- RuLuB₂ (Pnma, orthorhombic), geometry optimized at the r²SCAN level, axis convention b < a < c: PBEsol + Boltzmann transport with a constant relaxation time (remark: the same calculation in r2SCAN missed its lab check on Hall coefficients for a constant mean free path) initial slope dρ_H/dB of the ordinary Hall resistivity for B ∥ a at 295 K (negative if electron-like) 3.53 ×10⁻¹⁰ m³/C, ordinary RH (B ∥ b, B → 0, 295 K) 4.49 ×10⁻¹⁰ m³/C, low-field ordinary RH (295 K, H ∥ c) 4.47 ×10⁻¹⁰ m³/C, orientation-averaged normal Hall coefficient at 295 K (low field, negative for n-type conduction) 4.16 ×10⁻¹⁰ m³/C
- solution-phase equilibrium C₆H₄N₃⁻ + [Pd(H₂O)₄]²⁺ ⇌ [Pd(C₆H₄N₃)(H₂O)₃]⁺ + H₂O (solvent: water), ligand, in any protonation state: benzotriazole: ωB97M-V/SMD//B3LYP-D4 with 12 explicit outer waters plus a DLPNO-CCSD(T) correction found without them (remark: the same calculation in ωB97M-V/SMD missed its lab check; the method's mean absolute error on like measurements is 2.3 log units; a structure keeps a stray imaginary mode) base-10 logarithm of the binding constant K at 25 °C 13.9